Simulation summary

1. Mg3CdZn2O6 (magnesium cadmium zinc oxide) (Cm, no. 8), +2.4% biaxial strain parallel to (001), zero out-of-plane strain: MACE-MPA-0 (machine-learned potential) elastic strain energy 10.88 meV atom⁻¹, mean in-plane normal stress in the tension-positive convention 5.303 GPa
2. FeCo6Pt intermetallic (P4/mmm, no. 123), +1.5% biaxial strain parallel to (110), zero out-of-plane strain: EAM (force field) elastic strain energy 6.049 meV atom⁻¹, mean in-plane normal stress in the tension-positive convention 5.434 GPa
3. Al3B4N6P (Imm2), +3% biaxial strain in the (100) plane: MACE-MPA-0 (machine-learned potential) elastic strain energy 23.45 meV atom⁻¹, mean in-plane normal stress in the tension-positive convention 14.02 GPa
4. W2TeO9 (P4/mmm, no. 123), under biaxial strain of +2% in the (001) plane: PET-OMAD-S (machine-learned potential) elastic strain energy 18.51 meV atom⁻¹, mean in-plane normal stress in the tension-positive convention 9.925 GPa
5. titanium nitride (TiN), under biaxial strain of -2% in the (110) plane: GFN1-xTB (tight binding) elastic strain energy 8.805 meV atom⁻¹, mean in-plane normal stress in the tension-positive convention -8.049 GPa
6. GaAlSb2 (gallium aluminum antimonide) (Pmc21, no. 26), shear strain of +5.4% between the [100] and [010] directions: MACE-MPA-0 (machine-learned potential) elastic strain energy 6.632 meV atom⁻¹, stress in shear 1.309 GPa
7. RhCuAl4 (I422), +3.6% uniaxial strain along [001], other dimensions held: PET-OMAD-S (machine-learned potential) elastic strain energy 9.422 meV atom⁻¹, axial stress under uniaxial loading (tensile positive) 5.198 GPa
8. In3Ga2P2As3 (R3m, no. 160), under biaxial strain of +0.5% in the (0001) plane: WC elastic strain energy 0.468 meV atom⁻¹, mean in-plane normal stress in the tension-positive convention 0.610 GPa
9. SnSi5C2Ge4 (Cm, no. 8), uniaxially strained by +1.6% along [100]: PET-MAD-S 1.6 (machine-learned potential) elastic strain energy 1.820 meV atom⁻¹, axial stress under uniaxial loading (tensile positive) 2.041 GPa
10. AuSn8Sb (gold tin antimonide) (C222, no. 21), under biaxial strain of +4.5% in the (100) plane: PET-OMAD-S (machine-learned potential) elastic strain energy 16.28 meV atom⁻¹, mean in-plane normal stress in the tension-positive convention 1.934 GPa
11. Al3GaAs4 (aluminum gallium arsenide) (P-43m, no. 215), +4.5% biaxial strain parallel to (111), zero out-of-plane strain: GFN1-xTB (tight binding) elastic strain energy 36.22 meV atom⁻¹, mean in-plane normal stress in the tension-positive convention 5.129 GPa
12. HfPtSi (hafnium platinum silicide) (F-43m, no. 216), +2% biaxial strain parallel to (110), zero out-of-plane strain: MS2 elastic strain energy 17.32 meV atom⁻¹, mean in-plane normal stress in the tension-positive convention 7.330 GPa